With r2SCAN, we obtain for Y$_{2}$GeSiO$_{7}$ [Cm] an effective mass of electrons of 0.48 m₀.

With PBEsol, we obtain for Ge2N2O [Cmc21] (-1% uniaxial strain along [001]) a calculated E$_{gap}$ of 2.7 eV.

Calculations on LaCu$_{2}$Sn$_{2}$ [P4/nmm] (+4.5% uniaxial strain along [001]) with LAK (remark: doubtful: the k-mesh, or the interpolation on it, may be too coarse) yield a density of electronic states g(E) within roughly 0.2 eV on either side of the Fermi level of 0.341 states/eV per atom.

Calculations on α-Ta5Si3 [I4/mcm] (-1% biaxial strain in the (110) plane) with PBE yield a density of electronic states g(E) within roughly 0.4 eV on either side of the Fermi level of 0.360 states/eV per atom.

With PBEsol, we obtain for GaAlO3 [R3] (+3% biaxial strain in the (0001) plane, other dimensions held) a hole effective mass (harmonic mean over directions) of 1.608 m₀, an energy difference ΔE with respect to the unstrained lattice of 26.52 meV atom⁻¹ and a half-trace of the in-plane stress tensor (compression negative) of 14.23 GPa.

Calculations on Bi$_{3}$Fe$_{3}$S$_{8}$ [R-3m] with PBE yield a ρ$_{calc}$ of 5.394 g/cm3, a mean NN distance of 2.447 Å, an a-axis length of 7.705 Å, a lattice parameter c of 18.88 Å and a mean bond length between the Bi site and its 6 nearest neighbours of 2.810 Å.

With PBE, we obtain for Pb2CGe [R3m] a density of electronic states g(E) within roughly 0.2 eV on either side of the Fermi level of 0.221 states/eV per atom.

With PBE, we obtain for a sheet of NbMo$_{2}$S$_{3}$Se$_{3}$ (remark: doubtful) a work function φ of 5.4 eV.

With PBE, we obtain for AgSbS$_{2}$ [R-3m] (remark: without LO-TO splitting) a maximum zone-center phonon frequency (no LO-TO splitting) of 239 cm-1.

With PBE+D4, we obtain for a sheet of AlN a mean 2D Young's modulus of 115.2 N/m.

Calculations on TiNbSi4 [F222] with PBEsol yield a V/N of 14 Å³ per atom.

With PBE, we obtain for HfWZr$_{2}$Si$_{4}$ [Pm] (on the lattice of HfWTi2Si4) a mean NN distance of 2.495 Å and a mean bond length between the Zr site and its 7 nearest neighbours of 2.657 Å.

Calculations on CaIn$_{2}$Si$_{2}$ [P4mm] (+1.5% uniaxial strain along [001]) with PET-OMat-S (machine-learned potential) yield an energy difference ΔE with respect to the unstrained lattice of 0.828 meV atom⁻¹ and a uniaxial stress (tension positive) of 0.619 GPa.

With HSE06@PBE, we obtain for Y$_{2}$SSe$_{2}$ [P-6m2] a calculated minimum direct band gap of 2.630 eV.

With r2SCAN, we obtain for Y$_{2}$Sc$_{2}$InN$_{5}$ [R3m] a calculated minimum direct band gap of 1.607 eV.

Calculations on Ge$_{3}$Si$_{5}$ [Pm] (-2.4% uniaxial strain along [100]) with GFN1-xTB (tight binding) yield a V/N of 23 Å³ per atom.